* reaction Ta(NH2)Cp(CO)2* → TaCp(NH)(CO)2* + H* on N-terminated ε-TaN(10-11): harmonic transition-state theory on r2SCAN+rVV10//rev-vdW-DF2 (remark: the same calculation in rev-vdW-DF2 missed its lab check on barriers) log10 of the forward rate constant in s⁻¹ at 200 °C 10.3, log10 of the forward rate constant in s⁻¹ at 300 °C 10.6, log10 of the forward rate constant in s⁻¹ at 400 °C 10.9, common logarithm of the rate constant of the back reaction in s⁻¹ per site, at 300 °C and unit coverages -0.6
* reaction Ru(dmbd)(CO)3* → Ru(CH3C(CH2)C(CH2)CH2)(CO)3* + H* on Ru(10-15) precovered with 5.9 CO per nm², 1.69 nm² cell, dmbd: 2,3-dimethylbutadiene: harmonic transition-state theory on optB88-vdW//rev-vdW-DF2 (remark: the same calculation in rev-vdW-DF2 missed its lab check on clean surfaces' barriers; may be too fast, as any rise to the separated fragments isn't counted) log10 of the forward rate constant in s⁻¹ at 200 °C 9.5, log10 of the forward rate constant in s⁻¹ at 300 °C 10.0, log10 of the forward rate constant in s⁻¹ at 400 °C 10.4
* reaction Ir(MeCp)(chd)* → Ir(chd)* + (MeCp)* on Ir(100), chd: 1,3-cyclohexadiene: harmonic transition-state theory on RPBE//rev-vdW-DF2 (remark: an adsorbate's ring lies on the surface, and has nearly left its metal) log10 of the forward rate constant in s⁻¹ at 200 °C 8.9, log10 of the forward rate constant in s⁻¹ at 300 °C 9.7, log10 of the forward rate constant in s⁻¹ at 400 °C 10.3
* the reaction H2* → 2 H* on Rh(211) precovered with 2.2 (MeCp) per nm², 1.78 nm² cell: harmonic transition-state theory on optB88-vdW//rev-vdW-DF2 (remark: the same calculation in rev-vdW-DF2 missed its lab check on clean surfaces' barriers; an adsorbed state may be short-lived; it may split as it lands; no saddle, as the path falls straight to the products) log10 of the forward rate constant in s⁻¹ at 200 °C 12.2, log10 of the forward rate constant in s⁻¹ at 300 °C 12.3, log10 of the forward rate constant in s⁻¹ at 400 °C 12.4
* reaction Ru(C6H6)(chd)* → Ru(cyclo[CCHCHCHCHCH])(chd)* + H* on Al-terminated RuAl(100) precovered with 4.3 C2H5 per nm², 1.61 nm² cell, chd: 1,3-cyclohexadiene: harmonic transition-state theory on rev-vdW-DF2 (remark: this method missed its lab check on clean surfaces' barriers; the barrier may be too high, as the path starts above the reactants' lowest state; the barrier may be too low, as DFT didn't follow the whole path; may be too fast, as any rise to the separated fragments isn't counted) log10 of the forward rate constant in s⁻¹ at 200 °C -3.6, log10 of the forward rate constant in s⁻¹ at 300 °C -1.0, log10 of the forward rate constant in s⁻¹ at 400 °C 0.9, decadic logarithm of the reactive sticking coefficient at 300 °C in the absence of blocking by the layer -14.4
* the reaction CH3OH* → CH3* + OH* on Co/Si-terminated CoSi2(110): harmonic transition-state theory on r2SCAN+rVV10//rev-vdW-DF2 (remark: the same calculation in rev-vdW-DF2 missed its lab check on barriers) log10 of the forward rate constant in s⁻¹ at 200 °C 3.6, log10 of the forward rate constant in s⁻¹ at 300 °C 5.5, log10 of the forward rate constant in s⁻¹ at 400 °C 6.8, common logarithm of the rate constant of the back reaction in s⁻¹ per site, at 300 °C and unit coverages -7.9, common logarithm of the reaction probability per molecule striking the surface from the gas at 300 °C -4.3
* reaction Hf(NH2)CpCl* → Hf(NH2)(Cp)* + Cl* on Hf/N-terminated HfN(100): harmonic transition-state theory on optB88-vdW//rev-vdW-DF2 (remark: the same calculation in rev-vdW-DF2 missed its lab check on barriers) log10 of the forward rate constant in s⁻¹ at 200 °C 7.9, log10 of the forward rate constant in s⁻¹ at 300 °C 8.7, log10 of the forward rate constant in s⁻¹ at 400 °C 9.2, common logarithm of the rate constant of the back reaction in s⁻¹ per site, at 300 °C and unit coverages 9.0
* reaction Al(iPr-amd)* → Al* + iPr-amd* on Al/Cu-terminated η2-CuAl(001) (axes b < c < a), iPr-amd: N,N'-diisopropylacetamidinate: harmonic transition-state theory on RPBE//rev-vdW-DF2 log10 of the forward rate constant in s⁻¹ at 200 °C 3.4, log10 of the forward rate constant in s⁻¹ at 300 °C 5.0, log10 of the forward rate constant in s⁻¹ at 400 °C 6.1, common logarithm of the rate constant of the back reaction in s⁻¹ per site, at 300 °C and unit coverages 1.5
* Ni(tmeda)Cl2* + AlH2* → Ni(tmeda)Cl* + AlH2Cl* on the Al-terminated Ni2Al3(10-11) surface, tmeda: tetramethylethylenediamine: harmonic transition-state theory on optB88-vdW//rev-vdW-DF2 (remark: the same calculation in rev-vdW-DF2 missed its lab check on barriers; a lower path, on which other bonds change too, may exist) log10 of the forward rate constant in s⁻¹ at 200 °C, per site at unit coverages 7.1, log10 of the forward rate constant in s⁻¹ at 300 °C, per site at unit coverages 8.1, log10 of the forward rate constant in s⁻¹ at 400 °C, per site at unit coverages 8.9, common logarithm of the rate constant of the back reaction in s⁻¹ per site, at 300 °C and unit coverages 3.3
* the reaction Mo(CH2CHCH2)Cp(CO)2* + O* → Mo(CH2CCH2)Cp(CO)2* + OH* on Mo(321): harmonic transition-state theory on rev-vdW-DF2 (remark: this method missed its lab check on barriers; an adsorbate's ring lies on the surface, and has nearly left its metal; the barrier may be far too high, as the path may not begin at the reactant's lowest pose; only an estimate, as no saddle converged) log10 of the forward rate constant in s⁻¹ at 200 °C, per site at unit coverages -4.6, log10 of the forward rate constant in s⁻¹ at 300 °C, per site at unit coverages -1.3, log10 of the forward rate constant in s⁻¹ at 400 °C, per site at unit coverages 1.0
* the reaction Al(CH3CH(CH2)CH3)(iPr-amd)* → Al(iPr-amd)* + CH3CH(CH2)CH3* on Al/Cu-terminated θ-CuAl2(101), iPr-amd: N,N'-diisopropylacetamidinate: harmonic transition-state theory on optB88-vdW//rev-vdW-DF2 (remark: the same calculation in rev-vdW-DF2 missed its lab check on barriers) log10 of the forward rate constant in s⁻¹ at 200 °C 5.9, log10 of the forward rate constant in s⁻¹ at 300 °C 7.3, log10 of the forward rate constant in s⁻¹ at 400 °C 8.3, common logarithm of the rate constant of the back reaction in s⁻¹ per site, at 300 °C and unit coverages 9.6
* cyclo[CH(SiI2)CHCHCHCH]* -> (C5H5)* + SiI2* on Si-terminated ZrSi2(021), cell axes c < a < b: harmonic transition-state theory on r2SCAN+rVV10//rev-vdW-DF2 (remark: the same calculation in rev-vdW-DF2 missed its lab check on barriers; the barrier may be far too high, as the top wasn't joined to the reactant; no saddle, as the path falls straight to the products) log10 of the forward rate constant in s⁻¹ at 200 °C 9.9, log10 of the forward rate constant in s⁻¹ at 300 °C 10.6, log10 of the forward rate constant in s⁻¹ at 400 °C 11.1, common logarithm of the rate constant of the back reaction in s⁻¹ per site, at 300 °C and unit coverages 4.9